Relaxed structures from a DFT study of these cases:
- bulk tetragonal (P4mm) PbZr0.5Ti0.5O3; ordered alloy, stress-free
- bulk fcc Ir; stress-free
- a shorted capacitor of tetragonal (P4mm) PbZr0.5Ti0.5O3 (001) between Ir(001) electrodes; 16 cation planes thick, ending in (Zr,Ti)O2 below and PbO above, ordered alloy, fcc Ir strained to fit the film, abrupt single-domain model

They can include metastable forms, forms that only their symmetry keeps from distorting, and reference structures, such as a clean host or a free molecule. Many lattices were held, and may come from another functional. Learned potentials proposed many of the starting structures, and made any amorphous part.

A periodic stack of film and electrode (20 Ir, 48 O, 16 Pb, 8 Ti and 8 Zr atoms), relaxed in r2SCAN+rVV10 with its third lattice vector free, with forces of up to 0.10 eV/Å left:
100
Lattice="5.6398 0 0 0 5.6398 0 1.4099 1.4099 44.591" pbc="T T T"
Pb 2.82 2.821 0.046
Pb 0.001 5.64 0.046
O 1.365 1.457 1.591
O 4.276 1.457 1.591
O 1.365 4.185 1.591
O 4.277 4.185 1.591
Zr 2.821 5.641 1.935
Ti 5.64 2.82 1.979
O 5.639 2.819 3.729
O 2.819 5.639 3.909
Pb 2.819 2.819 4.315
Pb 5.639 5.639 4.315
O 1.361 1.457 5.858
O 4.277 1.457 5.858
O 1.361 4.18 5.858
O 4.277 4.18 5.858
Zr 2.819 5.639 6.201
Ti 5.639 2.819 6.251
O 5.639 2.819 7.999
O 2.819 5.639 8.178
Pb 2.819 2.819 8.585
Pb 5.639 5.639 8.585
O 1.361 1.457 10.128
O 4.277 1.457 10.128
O 1.361 4.18 10.128
O 4.277 4.18 10.128
Ti 5.639 2.819 10.522
Zr 2.819 5.639 10.469
O 5.639 2.819 12.269
O 2.819 5.639 12.447
Pb 2.819 2.819 12.854
Pb 5.639 5.639 12.854
O 1.361 1.457 14.397
O 4.277 1.457 14.397
O 1.361 4.18 14.397
O 4.277 4.18 14.397
Zr 2.819 5.639 14.737
Ti 5.639 2.819 14.791
O 5.639 2.819 16.539
O 2.819 5.639 16.715
Pb 2.819 2.819 17.121
Pb 5.639 5.639 17.121
O 1.361 1.457 18.663
O 4.277 1.457 18.662
O 1.361 4.18 18.664
O 4.277 4.18 18.663
Zr 2.819 5.639 19.004
Ti 5.639 2.819 19.055
O 5.639 2.819 20.804
O 2.819 5.639 20.982
Pb 2.819 2.819 21.386
Pb 5.639 5.639 21.386
O 1.361 1.457 22.929
O 4.277 1.457 22.95
O 1.361 4.18 22.907
O 4.277 4.18 22.929
Ti 5.639 2.819 23.321
Zr 2.819 5.639 23.272
O 5.676 2.856 25.068
O 2.78 5.6 25.251
Pb 2.774 2.813 25.643
Pb 5.633 5.594 25.643
O 4.266 1.446 27.036
O 1.35 1.445 27.189
O 4.265 4.169 27.189
O 1.343 4.163 27.276
Zr 2.808 5.628 27.535
Ti 5.594 2.774 27.559
O 5.398 2.578 29.316
O 3.168 5.988 29.479
Pb 2.943 2.695 29.927
Pb 5.515 5.763 29.927
Ir 2.834 2.811 32.633
Ir 5.637 2.817 32.589
Ir 2.829 5.649 32.578
Ir 5.631 5.654 32.633
Ir 1.416 1.411 34.346
Ir 1.418 4.238 34.334
Ir 4.23 4.236 34.346
Ir 4.232 1.412 34.371
Ir 2.825 2.822 36.273
Ir 5.641 2.822 36.254
Ir 2.827 5.647 36.262
Ir 5.642 5.645 36.273
Ir 1.413 4.233 38.098
Ir 1.414 1.414 38.176
Ir 4.234 1.414 38.157
Ir 4.234 4.234 38.176
Ir 2.818 2.831 39.952
Ir 5.651 2.831 39.953
Ir 2.818 5.638 39.951
Ir 5.651 5.638 39.952
O 2.766 2.882 41.986
O 5.702 2.882 41.985
O 2.765 5.585 41.984
O 5.702 5.586 41.986
Zr 4.233 1.413 42.232
Ti 1.413 4.233 42.367
O 1.413 4.233 44.116
O 4.231 1.412 44.207

A periodic stack of film and electrode (20 Ir, 48 O, 16 Pb, 8 Ti and 8 Zr atoms), relaxed in r2SCAN+rVV10 with its third lattice vector free:
100
Lattice="5.6398 0 0 0 5.6398 0 1.4099 1.4099 43.3125" pbc="T T T"
Pb 0.024 0.103 0.132
Pb 2.923 2.844 0.132
O 1.372 1.485 1.69
O 4.302 1.482 1.735
O 1.371 4.19 1.662
O 4.305 4.192 1.69
Zr 2.833 5.653 1.896
Ti 5.673 2.853 2.064
O 5.681 2.861 3.825
O 2.806 5.626 3.903
Pb 2.819 2.829 4.272
Pb 5.648 5.639 4.272
O 1.363 1.46 5.871
O 4.28 1.46 5.861
O 1.363 4.183 5.885
O 4.28 4.183 5.871
Zr 2.822 5.642 6.137
Ti 5.642 2.822 6.223
O 5.642 2.822 7.995
O 2.822 5.642 8.142
Pb 2.822 2.822 8.482
Pb 5.642 5.642 8.482
O 1.363 1.46 10.083
O 4.28 1.46 10.083
O 1.363 4.183 10.082
O 4.28 4.183 10.083
Ti 5.642 2.822 10.433
Zr 2.822 5.642 10.354
O 5.642 2.822 12.205
O 2.822 5.642 12.363
Pb 2.822 2.822 12.699
Pb 5.642 5.642 12.699
O 1.363 1.46 14.301
O 4.28 1.46 14.302
O 1.363 4.183 14.301
O 4.28 4.183 14.301
Zr 2.822 5.642 14.574
Ti 5.642 2.822 14.653
O 5.642 2.822 16.425
O 2.822 5.642 16.582
Pb 2.822 2.822 16.918
Pb 5.642 5.642 16.918
O 1.363 1.46 18.52
O 4.28 1.46 18.519
O 1.363 4.183 18.52
O 4.28 4.183 18.52
Zr 2.822 5.642 18.792
Ti 5.642 2.822 18.872
O 5.642 2.822 20.643
O 2.822 5.642 20.801
Pb 2.822 2.822 21.137
Pb 5.642 5.642 21.137
O 1.363 1.46 22.739
O 4.28 1.46 22.742
O 1.363 4.183 22.735
O 4.28 4.183 22.739
Zr 2.822 5.642 23.013
Ti 5.642 2.822 23.09
O 5.642 2.822 24.862
O 2.822 5.642 25.022
Pb 2.822 2.822 25.351
Pb 5.642 5.642 25.351
O 4.275 1.455 26.884
O 1.356 1.454 26.956
O 1.357 4.177 27.012
O 4.274 4.176 26.956
Zr 2.816 5.636 27.236
Ti 5.632 2.812 27.294
O 5.516 2.696 29.065
O 2.965 5.784 29.241
Pb 2.945 2.747 29.525
Pb 5.567 5.765 29.525
O 1.372 4.192 30.655
O 1.364 1.475 31.217
O 4.295 4.184 31.217
O 4.291 1.471 31.306
Ti 5.795 2.975 31.486
Zr 2.745 5.565 31.451
Ir 1.359 1.421 33.413
Ir 4.244 1.424 33.405
Ir 4.241 4.179 33.413
Ir 1.365 4.185 33.594
Ir 2.825 2.774 35.255
Ir 5.58 2.76 35.346
Ir 5.594 5.645 35.255
Ir 2.838 5.658 35.267
Ir 1.401 1.371 37.143
Ir 1.402 4.222 37.133
Ir 4.191 4.221 37.143
Ir 4.195 1.376 37.188
Ir 5.618 2.798 39.027
Ir 2.787 2.8 39.057
Ir 2.793 5.613 39.072
Ir 5.62 5.607 39.057
Ir 1.375 1.389 40.749
Ir 4.208 4.195 40.749
Ir 4.217 1.397 40.941
Ir 1.373 4.193 40.927
O 6.943 4.123 42.848
O 4.257 1.437 42.976
